Calculated properties

formula & space group & case & functional & result \\
\hline
K2NiF4-type Ba2O4Sn & - & Mn dopant on a Sn site & the study of a defect (r²SCAN, against HSE06's band edges) & E_f(defect) at EF = (EV + EC)/2 for the most favorable chemical potentials 0.21 eV \\
wurtzite BeS & - & Ag dopant on a Be site & the study of a defect (r²SCAN, against HSE06's band edges, with one trapped carrier's self-interaction removed) & E_f(defect) at EF = (EV + EC)/2 for the most favorable chemical potentials 0.57 eV \\
orthorhombic Br4Cd2Li4MgTe4Zn & Pmc21 & Se dopant on a Br site & the study of a defect (r²SCAN, against HSE06's band edges, with one trapped carrier's self-interaction removed) & E_f(defect) at EF = (EV + EC)/2 for the most favorable chemical potentials -0.20 eV \\
orthorhombic Rb2WSe4 (rubidium tungsten selenide) & Pnma & H interstitial & the study of a defect (r²SCAN, against HSE06's band edges) & E_f(defect) at EF = (EV + EC)/2 for the most favorable chemical potentials 1.67 eV; E_f(H_i⁺, EF = E_VBM) 0.64 eV \\
tetragonal F2La4O4Te & I4/mmm & H interstitial & the study of a defect (r²SCAN, against HSE06's band edges) & E_f(defect) at EF = (EV + EC)/2 for the most favorable chemical potentials 1.35 eV \\
coesite (O2Si) & - & Na interstitial & the study of a defect (r²SCAN, against HSE06's band edges, with one trapped carrier's self-interaction removed) & E_f(defect) at EF = (EV + EC)/2 for the most favorable chemical potentials 0.99 eV; Na_i formation energy (EF at midgap, elemental Na reference) -0.01 eV \\
rhombohedral CMgN2 & R-3m & B dopant on a C site & the study of a defect (r²SCAN+rVV10, against HSE06's band edges, with one trapped carrier's self-interaction removed) & E_f(defect) at EF = (EV + EC)/2 for the most favorable chemical potentials 0.82 eV \\
tetragonal Ca2Ge7O16 & P-4b2 & Ru interstitial & the study of a defect (r²SCAN, against HSE06's band edges) & E_f(defect) at EF = (EV + EC)/2 for the most favorable chemical potentials 2.48 eV; Ru_i formation energy (EF at midgap, elemental Ru reference) 2.48 eV \\
Y3ZnPO3F2 & P4/nmm & interstitial H & the study of a defect (r²SCAN, against HSE06's band edges) & E_f(defect) at EF = (EV + EC)/2 for the most favorable chemical potentials 1.94 eV \\
orthorhombic ClGaTe & Pnnm & Sb dopant on a Te site & the study of a defect (r²SCAN+rVV10, against HSE06's band edges) & E_f(defect) at EF = (EV + EC)/2 for the most favorable chemical potentials 0.45 eV \\
monoclinic Ag2CdS3SeSi & Cm & P dopant on a S site & the study of a defect (r²SCAN, against HSE06's band edges) & E_f(defect) at EF = (EV + EC)/2 for the most favorable chemical potentials 1.00 eV \\
tetragonal GeS2 & I-42d & P dopant on a S site & the study of a defect (r²SCAN+rVV10, against HSE06's band edges) & E_f(defect) at EF = (EV + EC)/2 for the most favorable chemical potentials 1.21 eV \\
T2-Al2C2Mg & - & C monovacancy & the study of a defect (r²SCAN+rVV10, against HSE06's band edges) & E_f(defect) at EF = (EV + EC)/2 for the most favorable chemical potentials 2.31 eV \\
monoclinic Sc2GaAlO6 (scandium gallium aluminum oxide) & P21/c & Cl interstitial & the study of a defect (r²SCAN, against HSE06's band edges) & E_f(defect) at EF = (EV + EC)/2 for the most favorable chemical potentials 8.60 eV; Cl_i formation energy (EF at midgap, elemental Cl reference) 7.40 eV \\
monoclinic AlBO3 & C2/c & Cl interstitial & the study of a defect (r²SCAN+rVV10, against HSE06's band edges) & E_f(defect) at EF = (EV + EC)/2 for the most favorable chemical potentials 10.04 eV; Cl_i formation energy (EF at midgap, elemental Cl reference) 8.84 eV \\
Mg2CdBe2Te5 & C2 & P on Te's site & the study of a defect (r²SCAN+rVV10, against HSE06's band edges, with one trapped carrier's self-interaction removed) & E_f(defect) at EF = (EV + EC)/2 for the most favorable chemical potentials 0.47 eV \\
monoclinic PtMo2O8 (platinum molybdenum oxide) & C2/c & N dopant on an O site & the study of a defect (r²SCAN, against HSE06's band edges) & E_f(defect) at EF = (EV + EC)/2 for the most favorable chemical potentials 3.83 eV \\
Ti3O3N2 & Cmcm & Al on Ti's site & the study of a defect (r²SCAN, against HSE06's band edges) & E_f(defect) at EF = (EV + EC)/2 for the most favorable chemical potentials 1.64 eV \\
realgar (As4S4) & P21/c & H interstitial & the study of a defect (r²SCAN+rVV10, against HSE06's band edges) & E_f(defect) at EF = (EV + EC)/2 for the most favorable chemical potentials 1.53 eV \\
trirutile Al2O6Te & - & Cu interstitial & the study of a defect (r²SCAN, against HSE06's band edges) & E_f(defect) at EF = (EV + EC)/2 for the most favorable chemical potentials 3.34 eV; Cu_i formation energy (EF at midgap, elemental Cu reference) 3.30 eV \\
orthorhombic AlInSiTe4 & I222 & H interstitial & the study of a defect (r²SCAN+rVV10, against HSE06's band edges) & E_f(defect) at EF = (EV + EC)/2 for the most favorable chemical potentials 1.63 eV \\
monoclinic Ba3PtS4Se2Zr & Cc & Na dopant on a Ba site & the study of a defect (r²SCAN, against HSE06's band edges, with one trapped carrier's self-interaction removed) & E_f(defect) at EF = (EV + EC)/2 for the most favorable chemical potentials 0.23 eV \\
trigonal Li2Sr2Sn2Te5 (lithium strontium tin telluride) & P-3m1 & H interstitial & the study of a defect (r²SCAN+rVV10, against HSE06's band edges) & E_f(defect) at EF = (EV + EC)/2 for the most favorable chemical potentials 1.52 eV \\
orthorhombic KPdNb3O9 (potassium palladium niobium oxide) & Pnc2 & K monovacancy & the study of a defect (r²SCAN, against HSE06's band edges, with one trapped carrier's self-interaction removed) & E_f(defect) at EF = (EV + EC)/2 for the most favorable chemical potentials 0.63 eV \\